First-principles data

Formula	Symmetry	System	Theory	Remark	Result	observed
C2HfSi	R3m, No. 160	-	DFT-PBEsol	doubtful	hole mass (harmonic mean over directions) 1.211 m_e	-
GeSi	Imm2, No. 44	-1.5% biaxial strain in the (001) plane	DFT-PBE	-	computed band gap 0.00 eV	Si0.5Ge0.5 (alloy, amorphous): optical gap 1.45 eV (film, hydrogenated a-Si,Ge:H, about 50 at.% Ge, glow discharge, Tauc plot)
CdS5Zn4	R3m, No. 160	-1% uniaxial strain along [0001]	DFT-PBEsol	-	electron effective mass 0.16 electron masses	-
NaRb5Se3	P-62m, No. 189	-	PET-MAD-S 1.6 (machine-learned potential)	-	formation energy -1.12 eV per atom	-
Cs3F6Fe	Fm-3m, No. 225	-	WC	-	magnetic moment 0.50 μB per atom	-
FeIrNi2	P-3m1	on the lattice of FeCoNi2	DFT-PBE	-	density of states within about 0.2 eV of the Fermi level 1.268 states/eV per atom; mean Fermi velocity 2.598 10⁵ m/s; spin polarisation near the Fermi level -22.69 %; largest spin moment on one atom 2.479 μB; Drude plasma energy (mean over directions) 5.861 eV; Drude plasma energy (in the basal plane) 6.691 eV	-
Ag2CuLiLu4S8	Cm, No. 8	-0.75% biaxial strain in the (001) plane	DFT-PBEsol	-	longest distance from Ag to its first shell of neighbours 2.543 Å; strain normal to the (001) plane 0.601 %	-
BaNiOSe	Cmcm, No. 63	-	DFT-PBE	-	volume 20.3 Å³ per atom	-
AgCo2Pd	P-6m2, No. 187	-1.6% uniaxial strain along [1-100]	DFT-PBE	-	volume 13.9 Å³ per atom	-
Si2TiZr	Pmmm, No. 47	at 12 GPa	DFT-PBEsol	-	volume 14.6 Å³ per atom	-
Pb8SeTe7	C2/m, No. 12	+0.8% uniaxial strain along [010]	DFT-PBE	-	longest distance from Pb to its first shell of neighbours 3.311 Å; mean transverse strain -0.244 %	-
HfNbSi4	F222, No. 22	-	DFT-PBE	-	volume 15.4 Å³ per atom	-
K2CrO4	Cmcm	-	DFT-PBE	doubtful: it includes the strain energy of another functional's geometry	formation energy -2.01 eV per atom	K2CrO4 (Pnma): formation enthalpy -1403.7 kJ/mol, or -2.0783 eV/atom (298 K)
LiNaNb2O6	R3, No. 146	+1.5% biaxial strain in the (11-20) plane	DFT-PBEsol	-	energy relative to the unstrained cell 1.902 meV/atom; mean in-plane stress, positive in tension 1.915 GPa	-
CuZr	Cm, No. 8	-	DFT-PBEsol	-	volume 16.9 Å³ per atom	-
AlLa3O6	Amm2, No. 38	-	DFT-PBE	doubtful	electron effective mass 0.79 electron masses	-
HfTa2Nb3C6	Cm	-3% biaxial strain in the (100) plane	DFT-r2SCAN	-	density of states within about 0.4 eV of the Fermi level 0.300 states/eV per atom	-
AgCu2Sn	P4/mmm, No. 123	-	DFT (LDA)	-	density of states within about 0.2 eV of the Fermi level 0.281 states/eV per atom; mean Fermi velocity 11.17 10⁵ m/s	-
Ir2GeSi	P21	-	PBE+rVV10L	-	computed band gap 0.00 eV	-
B2 NbRu	Pm-3m	-	RPBE	-	density of states within about 0.2 eV of the Fermi level 1.657 states/eV per atom; mean Fermi velocity 3.077 10⁵ m/s	-
AlGe2Sn	Pmm2, No. 25	-	MACE-MPA-0 (machine-learned potential)	-	formation energy 0.18 eV per atom	-
Ag3Cu3Sn2	Pm	-1% biaxial strain in the (001) plane	DFT-PBE	-	lattice constant a 4.892 Å; lattice constant b 4.474 Å; lattice constant c 6.257 Å; density 9.116 g/cm³; mean distance to the nearest neighbour 2.725 Å; shortest distance from Cu to its first shell of neighbours 2.606 Å	-
rhombohedral O3V2	-	-2% biaxial strain in the (10-10) plane	DFT-r2SCAN	doubtful: the cells may be in different spin or electronic states, so their differences needn't come from the stated change	density of states within about 0.2 eV of the Fermi level 0.467 states/eV per atom; spin polarisation near the Fermi level 29.85 %; largest spin moment on one atom 1.228 μB	unstrained O3V2 (R-3c): ordered moment 1.2 μB (for V)
fcc In	-	-	revPBE	-	bulk modulus 31 GPa	In (fct, I4/mmm): bulk modulus 41.1 GPa
Cd5S3Se2	I-4m2	-	AM05	-	formation energy -0.58 eV per atom	-
Ba3Cd2Sb4	C2/m, No. 12	+2% uniaxial strain along [010]	DFT-PBE	doubtful	longest distance from Ba to its first shell of neighbours 3.852 Å	-
Au2GaInO4	C2/m, No. 12	-	DFT-r2SCAN	-	formation energy -1.22 eV per atom	-
Mg2HfSiO6	R3	+1.2% uniaxial strain along [0001]	DFT-PBE	-	lattice constant a 5.082 Å; lattice constant c 13.84 Å; density 5.652 g/cm³; mean distance to the nearest neighbour 1.899 Å; shortest distance from O to its first shell of neighbours 1.790 Å; longest distance from O to its first shell of neighbours 2.184 Å	-
AlBi2FeO6	R3, No. 146	+1.5% uniaxial strain along [0001]	MACE-MPA-0 (machine-learned potential)	not the ground state	energy relative to the unstrained cell 1.341 meV/atom; uniaxial stress, positive in tension 2.287 GPa	-
AgCs2F6Mn	Fm-3m, No. 225	-	DFT-PBEsol	-	density of states within about 0.2 eV of the Fermi level 0.238 states/eV per atom; spin polarisation near the Fermi level 100 %; largest spin moment on one atom 3.708 μB	-
CdO2Zn	P3m1, No. 156	-	DFT-PBE	-	density 5.981 g/cm³; mean distance to the nearest neighbour 2.047 Å; lattice constant a 3.436 Å; lattice constant c 5.696 Å; shortest distance from Cd to another atom 2.186 Å	-
GeO4Sn3	Cm, No. 8	at 8 GPa	DFT (LDA)	-	hole mass (harmonic mean over directions) 0.882 m_e	-